Calculated properties

GaAl₂Sb₂As (Cm), germanium at the aluminum position, 1 in 10
functional: PBE
calculated gap between filled and empty levels: 0.000 eV

GeAlAsSe (P4/mmm), neutral Ge vacancy, 32-atom cell
functional: PBE
mean outward shift of the defect site's first shell of neighbours: 0.027 Å
largest shift of a host atom: 0.168 Å

hafnium zirconium selenide (Hf₂ZrSe₆) (C2/m), atomically thin sheet, 3 layers
functional: PBE0@PBE
ionization energy: 6.21 eV

tungsten molybdenum oxide (WMoO₄) (Cm), atomically thin sheet, 1 layer
functional: HSEsol
calculated band gap: 1.77 eV

SnSiTe, germanium at the silicon position in a sheet, 5.56% Ge
functional: PBEsol
work function: 4.87 eV

Mg₂SnSiN₄ (I4̄), gallium at the silicon position, under +3% of biaxial strain in the (001) plane, 1 in 4
functional: PET-OMat-S (machine-learned potential)
substitution energy: 3.43 eV

bcc Rb, neutral hydrogen interstitial, 32-atom cell
functional: PBEsol
density of states within about 0.4 eV of the Fermi level: 0.843 states/eV per atom

Ti (P6/mmm), (10-10) surface, 5.1 Å film
functional: r2SCAN
work function: 3.89 eV
experiment: Ti (P63/mmc): work function = 4.33 eV (approximate)

(0001)-oriented β-Si₃N₄ surface (P6₃/m), 4.4 Å film
functional: PBE
calculated band gap: 1.25 eV
experiment: bulk Si3N4 (amorphous): band gap = 5.0 eV (stoichiometric)

cobalt platinum silicide (CoPtSi₂) (Pmc2₁), (010) facet, 17.7 Å film
functional: LDA
density of states within about 0.2 eV of the Fermi level: 0.298 states/eV per atom

titanium carbide (Ti₈C₅) (R3̄m), neutral missing titanium atom (3-fold site), 26-atom cell
functional: PBEsol
density of states within about 0.4 eV of the Fermi level: 0.601 states/eV per atom

MgZn intermetallic (Pmmn), (100) facet, 7.8 Å film
functional: PBEsol
surface energy: 1.01 J/m2

rubidium bromide (RbBr) (P4/mmm), selenium at the bromine position, under +1% of biaxial strain in the (001) plane, 25% Se
functional: r2SCAN
remark: doubtful: it relaxed to a cell whose proportions differ from the given one's by over 8%
net spin moment of the cell: 1 μB
largest spin moment on one atom: 0.351 μB

SnSi₃Ge₄ (P4̄3m)
functional: GFN1-xTB (tight binding)
transverse speed of sound in a polycrystal: 2.755 km/s
elastic Debye temperature: 317.7 K

SiP, atomically thin sheet
functional: PBEsol
ionization energy: 5.75 eV

WMoSeSTe₂ (P3m1), neutral missing molybdenum atom (next to 3 Se and 3 Te), 36-atom cell
functional: rev-vdW-DF2
calculated gap between filled and empty levels: 0.000 eV

Ge₃Sn₂SiN₈ (Pm)
functional: PBEsol
density: 5.345 g/cm³
mean distance to the nearest neighbour: 1.838 Å
lattice constant a: 8.118 Å
lattice constant b: 3.160 Å
lattice constant c: 8.130 Å
β of the conventional cell: 117.5 °

WRe intermetallic (Cmmm)
functional: PBEsol
lattice constant a: 3.115 Å
lattice constant b: 4.435 Å
lattice constant c: 4.395 Å

(111)-oriented fluorite-type Al₂Cu surface, 16.5 Å film
functional: r2SCAN
mean distance to the nearest neighbour: 2.467 Å
distance between the film's outermost nuclei: 14.66 Å
shortest distance between two atoms: 2.434 Å

O1-CoO2 (P-3m1), sheet, 1 layer
functional: rev-vdW-DF2
density of states within about 0.2 eV of the Fermi level: 0.757 states/eV per atom
spin polarisation near the Fermi level: -74.90 %
largest spin moment on one atom: 0.755 μB

SnSiO₄ (C222₁)
functional: PBE
mean electron effective mass: 0.58 m_e

Ru₃Al intermetallic (Fm3̄m), neutral missing ruthenium atom (next to 8 Ru), 32-atom cell
functional: r2SCAN
density of states within about 0.4 eV of the Fermi level: 1.099 states/eV per atom

Sc5AlN6 (C2/m)
functional: PBE
calculated gap between filled and empty levels: 0.185 eV
calculated widest gap near the Fermi level: 0.211 eV

SnGe3Se4 (P21/m), sheet, 2 layers
functional: rev-vdW-DF2
electron affinity: 3.92 eV

zinc hafnium tin oxide (Zn₂HfSnO₆) (R3), silver at the zinc position (site 1 of 2), 12.5% Ag
functional: PBE
calculated widest gap near the Fermi level: 1.750 eV
calculated gap between filled and empty levels: 0.000 eV

lead tin sulfide (PbSnS₂) (Amm2), (010) facet, 8.2 Å film
functional: PBEsol
electron affinity: 4.20 eV

cubic LuCu₅, neutral missing copper atom (6-fold site), 24-atom cell
functional: r2SCAN
mean outward shift of the defect site's first shell of neighbours: -0.039 Å
largest shift of a host atom: 0.058 Å

HfTiO4 (C2/m), neutral O vacancy (site 2 of 4), 36-atom cell, from the pure elements
functional: PBEsol
formation energy: 6.05 eV

rock-salt ScS (Fm-3m), (110) surface, 14.6 Å film
functional: r2SCAN
remark: doubtful: it includes the strain energy of another functional's geometry
surface energy: 1.10 J/m2

manganese gallium germanide (MnGaGe) (P4/nmm), (001) facet, 5.9 Å film
functional: PBE
net magnetic moment: 0.79 μB/atom

indium gallium aluminum nitride (InGaAl₂N₄) (Pm), magnesium at the gallium position, 1 in 4
functional: PBE
calculated widest gap near the Fermi level: 1.835 eV
calculated gap between filled and empty levels: 0.000 eV

aluminum gallium antimonide (AlGaSb₂) (P4̄m2)
functional: HSE06
remark: doubtful: it includes the strain energy of another functional's geometry
energy of mixing from GaSb and AlSb in the F-43m structure: 2.728 meV/atom